Computed values

According to r2SCAN+rVV10, K2PaNpTe4 (P2/m) has an energy above hull of 12 meV/atom. At the r2SCAN with spin–orbit coupling level, YTaFe (P4/nmm) shows a magnetic anisotropy constant of -0.49 MJ/m³ and a magnetic anisotropy energy of -0.19 meV per magnetic atom. At the r2SCAN level, the GaN/a-Al0.9In0.1O1.5 interface (remark: a learned potential made the glass) shows an insulator density of 3.368 g/cm³ and an insulator's optical permittivity of 2.809. According to r2SCAN, the 193Ir Mössbauer spectrum of La8IrGa3 (P63mc) has a quadrupole splitting (Ir) of 3.67 mm/s, a field gradient Vzz (Ir) of 23.8 ×10²¹ V/m² and a field gradient's asymmetry (Ir) of 0.00. At the r2SCAN with HSE06 band edges level, the point defect v(F) in YOF (P2_1/c) (growth conditions giving the lowest defect formation energy) (remark: further charges may be stable) shows a formation energy with Fermi level at valence band top (charge 0) of 0.70 eV. At the r2SCAN level, the 193Ir Mössbauer spectrum of IrPdSn4 (P4/mmm) shows a quadrupole splitting (Ir) of 0.55 mm/s, a field gradient Vzz (Ir) of 3.56 ×10²¹ V/m² and a field gradient's asymmetry (Ir) of 0.00. At the r2SCAN level, FeRhSe4 (P2_1/c) shows a Neel temperature of 254 K, a mean field temperature of 368 K, a fastest magnon speed of 14 km/s and a slowest magnon speed of 8.1 km/s. According to r2SCAN+rVV10, AlPSe3S (P1) has a rms displacement along one axis at 298 K (Al) of 0.106 Å, a rms displacement along one axis at 298 K (P) of 0.096 Å, a rms displacement along one axis at 298 K (Se) of 0.115 Å and a rms displacement along one axis at 298 K (S) of 0.115 Å.